When the Σ5(210) GB of Mo (2-fold cell) with O and S co-segregated to interstitial positions 1 and 2, respectively, and the large-volume Mo site vacant is calculated with r²SCAN (our DFT code, on a learned potential's structure, coarse mesh), the mean segregation energy ΔE_seg per point defect is -2.06 eV.
We ran r²SCAN (VASP, on a learned potential's structure, cutoff ev: 450, mesh ang: 32) on a Σ17(223) grain boundary in Cu with substitutional S at the loose site and found that its mean segregation energy ΔE_seg per point defect is -0.25 eV.
When a Σ3(111) grain boundary in Rh with S in hole 1 is calculated with LDA (VASP, on a learned potential's structure, mesh ang: 32), the mean segregation energy ΔE_seg per point defect is -0.35 eV.
When a Σ5 twist (100) grain boundary in Cu with S in hole 2 and S in hole 3 and C for its roomy atom and its tight atom taken out is calculated with LDA (VASP, on a learned potential's structure, grain ang: 13, mesh ang: 32, relaxed ang: 8), the mean segregation energy ΔE_seg per point defect is -0.22 eV.
When a Σ13(134) GB in W containing an interstitial H impurity in cavity 2 is calculated with r²SCAN (our DFT code, on a learned potential's structure, grain ang: 15, mesh ang: 45, relaxed ang: 11), the mean segregation energy ΔE_seg per point defect is -0.96 eV and the grain boundary energy is 1.96 J m⁻².
We ran HSE06 (our DFT code, on a learned potential's structure, coarse mesh) on the Ru (101̄5) grain boundary with S at interstitial site 2 and found that its mean segregation energy ΔE_seg per point defect is -2.22 eV.
We ran DFT-r2SCAN on a Σ11(113) coincidence-site-lattice boundary in copper hosting carbon in interstitial cavity 1 (cell size ×2) and found that its mean segregation energy ΔE_seg per point defect is -0.862 eV, its grain boundary energy is -0.295 J m⁻², its excess volume is 0.309 angstrom and its RA product is 0.536 fΩ m².
We ran DFT-r2SCAN on a Σ11(113) grain boundary in Cu with a vacancy at the tight site in a 2-fold supercell and found that its mean segregation energy ΔE_seg per point defect is -0.0341 eV, its grain boundary energy is 1.22 J m⁻², its excess volume is 0.579 angstrom and its RA product is 0.216 fΩ m².
When the Ru (202̄3) grain boundary with O at interstitial site 3 is calculated with r²SCAN (our DFT code, on a learned potential's structure, grain ang: 16, mesh ang: 32), the mean segregation energy ΔE_seg per point defect is -0.9 eV.
We ran HSE06 (our DFT code, on a learned potential's structure, mesh ang: 24) on a Σ11(113) grain boundary in Rh with N in hole 1, in a 2-fold cell and found that its mean segregation energy ΔE_seg per point defect is -0.28 eV.
When a Σ3(111) Mo bicrystal with O inserted at grain-boundary interstitial site 1 (2× supercell) is calculated with DFT-r2SCAN, the mean segregation energy ΔE_seg per point defect is -2.65 eV, the grain boundary energy is 0.83 J m⁻², the excess volume is 0.395 angstrom and the RA product is 0.77 fΩ m².
When a Σ3(112) GB in Mo with S segregated to the large-volume substitutional site is calculated with r²SCAN (our DFT code, on a learned potential's structure, mesh ang: 32), the mean segregation energy ΔE_seg per point defect is -1.21 eV and the grain boundary energy is -0.88 J m⁻².
We ran r²SCAN (our DFT code, on a learned potential's structure, grain ang: 15, mesh ang: 42, relaxed ang: 9) on a Σ3(112) W bicrystal with C inserted at grain-boundary interstitial site 1 (2× supercell) and found that its mean segregation energy ΔE_seg per point defect is -1.74 eV.
We ran r²SCAN (VASP, on a learned potential's structure, cutoff ev: 450, mesh ang: 32) on the O-decorated Cu Σ5(210) grain boundary (one O atom in each of interstitial voids 1, 2 and 3) and found that its mean segregation energy ΔE_seg per point defect is -0.84 eV.
When a Σ9(114) grain boundary in W, second form, with Cl for its roomy atom is calculated with r²SCAN (VASP, on a learned potential's structure, cutoff ev: 450, mesh ang: 32, semicore: True), the mean segregation energy ΔE_seg per point defect is -2.33 eV.
We ran DFT-r2SCAN on a Σ9(221) grain boundary in Cu with C in hole 1 and C in hole 3 and O for its roomy atom and found that its mean segregation energy ΔE_seg per point defect is -0.77 eV, its grain boundary energy is -1.07 J m⁻² and its excess volume is 1.35 angstrom.
We ran r²SCAN (our DFT code, on a learned potential's structure, mesh ang: 24) on Ir Σ27(115) GB (form 2) + H_Ir (tight site) and found that its mean segregation energy ΔE_seg per point defect is -0.64 eV and its grain boundary energy is 1.36 J m⁻².
When a Σ11(113) Co GB with C inserted interstitially at position 1 is calculated with r²SCAN (VASP, cutoff ev: 450, mesh ang: 32), the mean segregation energy ΔE_seg per point defect is -0.69 eV and the grain boundary energy is -0.52 J m⁻².
When a (112̄4) GB in Ru with C substituting for Ru at the site of small Voronoi volume is calculated with DFT-r2SCAN, the mean segregation energy ΔE_seg per point defect is -0.755 eV, the grain boundary energy is 1.57 J m⁻², the excess volume is 0.411 angstrom and the RA product is 0.749 fΩ m².
When a Σ11(113) Rh GB with O inserted interstitially at position 1 is calculated with HSE06 (VASP, on a learned potential's structure, coarse mesh), the mean segregation energy ΔE_seg per point defect is -0.58 eV and the grain boundary energy is -0.2 J m⁻².
We ran r²SCAN (our DFT code, mesh ang: 45) on the O-doped Co Σ27(115) grain boundary (interstitial site 1) and found that its mean segregation energy ΔE_seg per point defect is -1.03 eV and its grain boundary energy is 0.19 J m⁻².
When a Σ13(510) grain boundary in W with S at both interstitial site 3 and the tight substitutional site, in a 2-fold supercell is calculated with LDA (VASP, on a learned potential's structure), the mean segregation energy ΔE_seg per point defect is -1.55 eV and the grain boundary energy is 1.38 J m⁻².
When a Σ13(510) grain boundary in Mo with its tight atom taken out is calculated with r²SCAN (VASP, on a learned potential's structure, cutoff ev: 450, grain ang: 15, mesh ang: 32, relaxed ang: 10, semicore: True), the mean segregation energy ΔE_seg per point defect is -3.08 eV and the grain boundary energy is 1.95 J m⁻².
We ran DFT-r2SCAN on a Σ9(221) copper grain boundary with oxygen in interstice 1 and sulfur substituted at the tight site and found that its mean segregation energy ΔE_seg per point defect is -0.79 eV, its grain boundary energy is -0.45 J m⁻², its excess volume is 1.22 angstrom and its RA product is 1.165 fΩ m².